DFT results

β-zirconium monosilicide(010) surface, slab thickness = 9.9 Å
functional: DFT (PBEsol)
density of states within about 0.2 eV of the Fermi level: 0.923 states/eV per atom

rhombohedral TaLi2PO6 (No. 146), Ru_P, 1 of 4 replaced
functional: DFT (PBEsol)
remark: doubtful
net spin moment of the cell: 3.001 μB
largest spin moment on one atom: 1.844 μB